DFT results

[r²SCAN+D4] ZnHgSeTe(11-20) (space group P3m1, No. 156), 4.3 Å film: computed min. direct gap = 2.413 eV
[HSE06@PBE] BiSbSeTe2 (space group C2/m, No. 12), isolated sheet, 2 layers: computed min. direct gap = 0.719 eV
[HSE06] Pb4S3Se(11-20) (space group R-3m, No. 166), 10.7 Å film: computed min. direct gap = 0.714 eV
[HSE06@PBE] Cd2MgS3(100) (space group Pmn2_1, No. 31), 6.1 Å film: computed min. direct gap = 3.149 eV